Within r²SCAN+rVV10 with HSE06 band edges, the YN(100)/monoclinic BiVO4(010) heterojunction is found to have a hole barrier from YN into BiVO4 of 2.19 eV and an electron barrier from BiVO4 into YN of 0.117 eV.

a film of MnGa(110) on Sm2O2S(01-11) was studied in r²SCAN+rVV10, where its minimum distance across the interface d_min equals 2.01 Å.

a film of Ag(111) on InGaO3(0001) was studied in r²SCAN+rVV10, where its minimum distance across the interface d_min equals 2.35 Å and its interface dipole barrier equals 0.354 eV.

a film of Pt(100) on BiOBr(001), lattice match 2 was studied in r²SCAN+rVV10 (remark: this method failed a lab check: work of separation), where its separation work equals 0.588 J m-2.